According to r2SCAN+rVV10, an inhibitor layer of butylsilane (bound by SiH3(nBu) → SiC4H11* + ½ H2) on clean Cu(111) surface (1.48 nm² supercell, coverage of 0.7 molecules/nm²) has an average silicon–copper distance for the bonds that attach the adsorbate to the surface of 2.36 Å, an average Bader charge on each molecule's largest adsorbed fragment of 0.03 e and a change in cell dipole moment relative to the uninhibited surface, positive with the positive end outward of 0.46 e Å.